According to rev-vdW-DF2, AlClI$_2$(ads) → AlI$_2$(ads) + Cl(ads) on Al/Cu-terminated θ-CuAl$_2$(101) has an Al–Cl distance in the transition state, breaking bond of 3.05 Å, a modulus of the imaginary harmonic frequency of the transition structure on a rigid slab of 82 1/cm, a net adsorbate charge at the transition state from Bader analysis of -0.41 e and a ΔZPE‡ (forward) of 0.00 eV.
At the rev-vdW-DF2 level, the reaction Al(CH3)2Cl* → Al(CH3)2* + Cl* on Al/Sc-terminated Al3Sc(111) precovered with 2.5 Me-amd per nm² (2.03 nm² cell, Me-amd: N,N'-dimethylacetamidinate) shows an Al–Cl distance in the transition state, breaking bond of 2.92 Å, a modulus of the imaginary harmonic frequency of the transition structure on a rigid slab of 54 1/cm, a net adsorbate charge at the transition state from Bader analysis of -0.42 e and a ΔZPE‡ (forward) of 0.00 eV.
According to rev-vdW-DF2, the reaction AlCpCl* → Al(Cp)* + Cl* on Al/Ru-terminated RuAl(110) has an Al–Cl distance in the transition state, breaking bond of 2.81 Å, a modulus of the imaginary harmonic frequency of the transition structure on a rigid slab of 110 1/cm, a net adsorbate charge at the transition state from Bader analysis of -0.03 e and a ΔZPE‡ (forward) of -0.01 eV.
According to rev-vdW-DF2, the elementary step AlCl₃* + * → AlCl₂* + Cl* on Rh(100) (remark: it probably has a faster way to split) has an Al–Cl distance in the transition state, breaking bond of 2.48 Å, a modulus of the imaginary harmonic frequency of the transition structure on a rigid slab of 59 1/cm, a net adsorbate charge at the transition state from Bader analysis of 0.16 e and a ΔZPE‡ (forward) of -0.02 eV.
According to rev-vdW-DF2, the dissociation of adsorbed Al(N(CH$_3$)$_2$)2Cl into adsorbed Al(N(CH$_3$)$_2$)2 and Cl on Al-terminated Ni$_2$Al$_3$(10-11) has an Al–Cl distance in the transition state, breaking bond of 3.18 Å, a modulus of the imaginary harmonic frequency of the transition structure on a rigid slab of 62 1/cm, a net adsorbate charge at the transition state from Bader analysis of -1.43 e and a ΔZPE‡ (forward) of -0.06 eV.
According to rev-vdW-DF2, the reaction Al(iPr-amd)Cl2* → Al(iPr-amd)Cl* + Cl* on Al/Cu-terminated η2-CuAl(001) (axes b < c < a) (iPr-amd: N,N'-diisopropylacetamidinate) has an Al–Cl distance in the transition state, breaking bond of 2.89 Å, a modulus of the imaginary harmonic frequency of the transition structure on a rigid slab of 24 1/cm, a net adsorbate charge at the transition state from Bader analysis of -0.58 e and a ΔZPE‡ (forward) of 0.00 eV.